Calculated properties

Crystal; Space group; System; Theory; Remark; Result
IrNi7Pt4; P-3m1; -; MACE-MPA-0 (machine-learned potential); -; incompressibility 231 GPa
Al3Ni7; C2/m; (010) face, d_slab = 7.3 Å; HSE; doubtful: it includes the strain energy of another functional's geometry; surface formation energy 2.25 J/m²
B3Nb2; C2/c; Al_B (site 1 of 3), sublattice concentration 1/30; MACE-MPA-0 (machine-learned potential); -; energy of substitution 3.19 eV
Ag5Cu3; C2/m; -; HSE; doubtful; average DOS within approximately ±0.4 eV of the Fermi level 0.214 states/eV per atom
NbSi6Ti5; Immm; Al_Si (site 1 of 3), sublattice concentration 1/12; PET-OMat-S (machine-learned potential); -; energy of substitution 0.23 eV
ordered CaMg0.5Zn1.5; R-3m; -; r²SCAN; -; "unit-cell parameter a 5.685 Å; c-axis lattice parameter 13.80 Å"
Sc2SiGeO7; Imma; -; SevenNet-l3i5 (machine-learned potential); doubtful: the cell and its end members may not have kept one structure; excess enthalpy over a mechanical mixture of Fd-3m Sc2Si2O7 and Fd-3m Sc2Ge2O7 1.560 meV per atom
IrO4Ru; I4_1md; (110) face, d_slab = 8.9 Å; optPBE-vdW; -; WF 6.04 eV
CdF4Rb2; I4/mmm; -; PET-MAD-S 1.6 (machine-learned potential); -; "second-order elastic constant C44 12.81 GPa; ν_VRH 0.319; longitudinal sound speed in the polycrystalline material 3.903 km/s; transverse sound velocity v_t of the polycrystalline aggregate 2.011 km/s; elastic Debye temperature θ_D 250.3 K"
CoMo2Rh5; Amm2; neutral N_i, 32-atom simulation cell; HISS; doubtful; total spin magnetic moment of the cell 10.2 μB
Ga5Zn3; R-3m; neutral Vac_Ga (next to 6 Ga), 32-atom simulation cell; GGA-PBEsol; -; average DOS within approximately ±0.4 eV of the Fermi level 0.353 states/eV per atom
ordered Ga0.75Al0.25Sb; Pm; In_Al, sublattice concentration 1/4; r²SCAN+rVV10; -; energy of substitution 0.16 eV